We ran r2SCAN meta-GGA on La6Ir3Pd (space group P2_1/m, no. 11) and found that its energy of formation is -0.7 eV per atom.
We ran r2SCAN meta-GGA on Na2Er2B2TeO10 (space group P2_1/c, no. 14) and found that its mean electron mass is 0.70 electron masses.
When SrPdGeO5 (space group C2/c, no. 15) is calculated with r2SCAN meta-GGA, the gap slope with pressure is 10.4 meV/GPa, the theoretical gap slope with log volume is -1.16 eV, the theoretical least direct gap slope with log volume is -1.70 eV and the hydrostatic bulk modulus is 111 GPa.
We ran r²SCAN+U+rVV10 on Na6MnBr6Cl2 (space group Fm-3m) and found that its volume is 26 Å³ per atom.
When Tl3ErBi2S6 (space group C2/m) is calculated with r²SCAN+rVV10, the distance to the next valence band is 0.66 eV.
When MgS (space group F-43m, no. 216) is calculated with r²SCAN + spin-orbit coupling, the valence split off energy is 0.082 eV, the valence spin splitting is 0.00 meV and the conduction spin splitting is 0.00 meV.
When Pt6AuZn (space group P4/mmm, no. 123) is calculated with r2SCAN meta-GGA, the absorption of a small sphere in water (400 to 700 nm) is 15 μm²/μm³ and the absorption of a small sphere in water (700 to 1350 nm) is 2.8 μm²/μm³.
We ran r2SCAN meta-GGA on Ti4Ir3 (space group P-1, no. 2) and found that its plasma frequency is 2.58 eV, its rms Fermi velocity is 2.65 ×10⁵ m/s, its resistivity times mean free path is 22.1 ×10⁻¹⁶ Ω m², its lowest plasma frequency is 2.40 eV, its highest plasma frequency is 2.81 eV and its resistivity times mean free path along best axis is 19.5 ×10⁻¹⁶ Ω m².
We ran HSE06 hybrid DFT on Sr6BiSb2P (space group P2_1/c, no. 14) and found that its theoretical band gap is 1.2 eV.
We ran r²SCAN+rVV10 on Au2SeBr3 (space group P-1, no. 2) and found that its shear modulus is 9.1 GPa, its Young's modulus is 23.8 GPa, its Poisson ratio is 0.31, its density is 6.98 g/cm³, its hydrostatic bulk modulus is 18.5 GPa and its universal anisotropy index is 3.4.
We ran r2SCAN meta-GGA on In9GaBi2 (space group P4/mmm) and found that its permittivity at 633 nm (ε1) is -31 and its permittivity at 633 nm (ε2) is 21.
When LuCr4Al8 (space group I4/mmm, no. 139) is calculated with r2SCAN meta-GGA, the plasma frequency is 2.23 eV, the rms Fermi velocity is 3.17 ×10⁵ m/s, the resistivity times mean free path is 33.4 ×10⁻¹⁶ Ω m², the lowest plasma frequency is 1.58 eV, the highest plasma frequency is 2.49 eV and the resistivity times mean free path along best axis is 27.2 ×10⁻¹⁶ Ω m².
When C7H7Cl2CuNO (space group P-1) is calculated with r²SCAN+rVV10, the nearest neighbours (H–C) is 1.08 Å, the nearest neighbours (C–O) is 1.24 Å, the nearest neighbours (N–C) is 1.33 Å, the nearest neighbours (N–Cu) is 1.99 Å and the nearest neighbours (Cu–Cl) is 2.23 Å.
We ran r2SCAN meta-GGA on Hf2Ni3PdAl2 (space group P3m1, no. 156) and found that its shear modulus is 67.2 GPa, its Young's modulus is 178 GPa, its Poisson ratio is 0.32, its density is 9.67 g/cm³, its hydrostatic bulk modulus is 167 GPa and its universal anisotropy index is 0.07.
We ran r²SCAN+U on BaSr7Mn3Ti5O24 (space group Cm, no. 8) and found that its electron density of states mass is 0.90 m_e, its effective density of conduction states at 300 K is 2.2e+19 per cm³, its distance to the next conduction band of its spin is 0.05 eV, its hole mass is 1.9 m_e, its hole density of states mass is 4.2 m_e and its effective density of valence states at 300 K is 2.2e+20 per cm³.
We ran r²SCAN+U on Ca3CmTi4O12 (space group Pm) and found that its resistivity times mean free path along worst axis is 60.6 ×10⁻¹⁶ Ω m² and its spin polarisation of current is -100 %.